According to DD-RSH-CAM, Bi on S's site in Ge4SeS3 (space group P-1) (an ordered alloy, on the 2i site with 3 Ge neighbours at a mean 2.43 Å) (remark: may be too deep; a charge may not be stable; this method missed its lab check on levels) has an emission width at 300 K (electron capture at charge 0) of 0.25 eV.

At the DFT (r2SCAN) level, GeTe (germanium monotelluride) (space group R3m) (polar rhombohedral structure, in hydrostatic tension) shows a distance between the Ge-Te neighbours that the load stretches most (at 4.4% mean linear strain) of 3.649 Å, a distance between the Ge-Te neighbours that the load stretches most (at 5% mean linear strain) of 3.706 Å and a distance between the Ge-Te neighbours that the load stretches most (at 6% mean linear strain) of 3.814 Å.

According to PBEsol on rescaled r2SCAN geometries, the bound Ar–vacancy pair, with the vacancy on the Ti site, in TiAl (titanium aluminide) (space group P4/mmm) (Ar coordinated by 4 Ti and 8 Al) (remark: not checked against measurements; run without spin, though r2SCAN would give the crystal moments) has a binding energy of interstitial Ar to the vacancy (positive if they attract, without zero-point energy) of 3.88 eV and a binding energy of interstitial Ar to the vacancy (positive if they attract, with zero-point energy from r2SCAN) of 3.90 eV.

According to rev-vdW-DF2//r2SCAN+rVV10, the reaction N-H* + AlCl3 → N-AlCl2* + HCl (first ligand exchange) on TiN(111), with a full layer of NH in the places of the next N (0.93 nm² surface cell) (remark: r2SCAN+rVV10 missed its lab check on barriers) has an activation barrier (from the adsorbed state) of 0.86 eV, a transition-state energy (relative to the separated reactants) of -0.98 eV, a reverse barrier (from the adsorbed products) of 0.20 eV and an overall barrier (largest rise from any state to a later one, desorption included) of 1.07 eV.

At the r2SCAN + Landauer transport level, the fcc Cu Σ13 (510)[001] symmetric tilt GB with Ta at the boundary (replacing Cu, 3.07 solute atoms per nm²) (remark: this method missed its lab check on pure metals' clean boundaries; may not be converged) shows a specific resistance added to the clean boundary's of 0.345 fΩ m², a specific resistance of 0.457 fΩ m², a mean electron reflection probability of 34.0 % and a Landauer conductance per area of 0.7451 ×10¹⁵ S/m².

According to DFT (r2SCAN), cleavage fracture on a (100) plane decorated with Nb_Mo substitutional defects in Mo (molybdenum) (space group Im-3m) (Nb areal density 2.52 nm⁻², i.e. 1 per 4 in-plane primitive cells, uncharged cell, interlayer spacing 1.58 Å at the cut) (remark: this method missed its lab check; may be of another magnetic state; r2SCAN probably overstates the clean faces' magnetism) has a change in the relaxed work of separation per Nb atom (its segregation energy from the crystal to the new surface, negative if it embrittles) of -0.10 eV and a relative change in the relaxed work of separation (from the pure crystal's) of -0.6 %.

At the r2SCAN on r2SCAN+rVV10 geometries level, the reaction Hf-O + H2S → Hf-SH + H-O of one molecule with one Hf-O bond in HfO2 in non-crystalline form (single reaction site chosen for low ETS and low E_product, 2.08 Å bond, first shell of attacked Hf: 6 O, of leaving O: 3 Hf, θ at O = 106° and 147° relative to the bond) (remark: the same calculation in r2SCAN+rVV10 missed its lab check on reaction energies; a learned potential made the glass; other bonds change too; the search is unsure in glasses with a metal; the attacked bond doesn't fully break) shows a reaction energy (from the free gas and the empty glass, negative if favourable) of 0.53 eV.

According to hybrid DFT (HSE06), a triply Si-backbonded Si dangling-bond defect with additional Cl close to where HfSiO4 meets the (001) face of silicon (0.7 Å below the upper HfSiO4/Si(001) interface (interface 1), in the Si) (remark: one site in one model; shallow levels aren't counted; a lower structure may be missing) has a stable charge across the gap of Si of 0.00 e.

At the DFT (LDA) level, La-doped polar orthorhombic Hf0.75Zr0.25O2 (Pca2₁) with La on 6.25% of cation sites and charge-compensating vacancies on 1.56% of O sites (zero pressure, single Hf23Zr7La2O63 SQS realization, uniform (no nucleation or domain walls) switching via Pbcm with through-plane O displacement past the cations) (remark: the same calculation in r2SCAN+rVV10 missed its lab check; real films switch at far lower fields) shows an intrinsic coercive field from the path's steepest slope (forward) of 18.4 MV/cm and an intrinsic coercive field from the path's steepest slope (backward) of 17.6 MV/cm.

At the hybrid DFT (HSE06) level, Mo on Al's site in wurtzite AlN (space group P63mc) (charge +1, spin 1, about C3v symmetry, nucleus: N with 4 Al at 1.87 to 1.90 Å, 4.27 Å from the atom with the most spin, mean of 6 alike) shows a principal ¹⁴N hyperfine value (smallest in size) of 0.26 MHz, a principal ¹⁴N hyperfine value (middle in size) of 0.28 MHz, a principal ¹⁴N hyperfine value (largest in size) of 0.57 MHz and a core-polarization part of the isotropic ¹⁴N hyperfine coupling of -0.03 MHz.

According to rev-vdW-DF2, the reaction Al(CH3)* → Al* + CH3* on Al-terminated Ni2Al3(10-11) (remark: the barrier may be too low, as DFT didn't follow the whole path) has a Al-C distance in the transition state (breaking bond) of 2.46 Å, a magnitude of the transition state's imaginary frequency (rigid slab) of 33 cm-1, a net Bader charge on the adsorbate in the transition state of -0.61 e and a zero-point correction to the forward barrier of -0.04 eV.

At the DFT (LDA) level, Li-Ga co-doped h-BN-like ZnO (25% Li, 25% Ga of cation sites), constrained to be planar (0 GPa, Zn24Li12Ga12O48 quasirandom supercell, single configuration) (remark: not checked against measurements) shows an energy relative to the wurtzite phase of 71.1 meV per formula unit.